At the r2SCAN+U level, Ni1 O6 W2 (P4$_{2}$/mnm, tetragonal) shows an E$_{form}$ of -2.0 eV atom⁻¹.

According to Boltzmann equation in r2SCAN, Al4 O12 Zr3 (P4/nbm, tetragonal) (temperature: 300) has a Tr(κ$_{L}$)/3 at 300 K from DFT (r2SCAN) and the Boltzmann transport equation of 7.25 W m-1 K-1, a smallest principal value of the lattice thermal conductivity tensor at 300 K calculated with the r²SCAN functional of 7.20 W m-1 K-1, a κ$_{ph}$ anisotropy ratio (max/min, 300 K, r2SCAN-BTE) of 1.00, a mean relative phonon linewidth at 300 K (BTE, r2SCAN) of 1.80 % and a wave-like tunneling fraction of the lattice thermal conductivity at 300 K from the Boltzmann transport equation with r2SCAN of 12.18 %.

At the r2SCAN+rVV10 level, Ga1 In1 Mg1 Se2 Te2 (R3m, rhombohedral) shows a bulk modulus of 30 GPa.

At the HSE06, with r2SCAN's spin-orbit correction level, Ge1 Se4 Sn1 (I-4, tetragonal) (wavelength: 470, thickness: 500, diameter: 20, bias: 1.2, gap: HSE06, bands: semilocal) shows a theoretical photodiode E$_{g}$ of 2.15 eV.